DFT results

Task: estimate the SevenNet-0 (machine-learned potential) result for AsBaGaRh₂ in No. 107.
Answer: volume 21.5 Å³ per atom

Q: What does PBEsol+DMFT give for PdNiF6 in R-3?
A: The largest lasting moment of a d shell in the paramagnet is 1.907 μB and the largest instantaneous moment of a d shell is 1.934 μB.

Q: What does LDA give for Ce₂CuMg₄Pt in No. 38?
A: The density of states within about 0.4 eV of the Fermi level is 2.724 states/eV per atom, the spin polarisation near the Fermi level is 43.81 % and the largest spin moment on one atom is 0.654 μB.

Q: What does OFR2 give for Mo substituting for Rh in Nb3Rh in Pm-3n (1 in 8) (remark: doubtful: it includes the strain energy of another functional's geometry)?
A: The substitution energy is 1.08 eV.

Task: estimate the PBEsol result for AgFSrTe(100) in No. 129 (thickness t = 10.7 Å).
Answer: computed smallest direct gap 0.723 eV

Q: What does r²SCAN give for Au substituting for Ni (6-fold site) in La2Ni2O5 in C2/c (1 in 8)?
A: The largest spin moment on one atom is 1.623 μB.

Task: estimate the RPA@r²SCAN result for Br₄CsH₂Rb in No. 97.
Answer: energy of formation -1.22 eV per atom

Q: What does HISS give for CrTa₂(001) in No. 139 (thickness t = 14.5 Å) (remark: doubtful: it includes the strain energy of another functional's geometry)?
A: The surface energy is 2.50 J/m².

Task: estimate the r²SCAN result for Al₃Nb₂Zn in No. 194.
Answer: density of states within about 0.4 eV of the Fermi level 0.363 states/eV per atom

Task: estimate the PBEsol result for Ni₃V(100) in No. 59 (thickness t = 8.1 Å).
Answer: surface energy 2.57 J/m²

Task: estimate the PBEsol result for MgSe₂Zn in No. 26.
Answer: mean electron mass 0.14 electron masses

Task: estimate the r²SCAN result for a neutral Ca monovacancy in AlCaOY₂ in No. 123 (30-site supercell).
Answer: mean outward shift of the defect site's first shell of neighbours 0.029 Å and largest shift of a host atom 0.274 Å